Crystal, Space group, System, Functional, Computed bandgap energy [eV], experiment
NiSi3P4, I-42m, +2% isotropic strain within the (001) plane, GW (G0W0@PBE), 0.38, -
zinc-blende BeSe, F-43m, -, DFT-PBEsol, 2.46, band gap = 4.2 eV
B1 MgSe, -, -, DFT-PBE, 1.77, "MgSe (zinc blende, F-43m): band gap = 4.05 eV (300 K)"
rock-salt SrSe, Fm-3m, -, PBE0@PBE, 3.79, "band gap = 3.81 eV (NaCl structure, 2 K, indirect, X-Gamma)"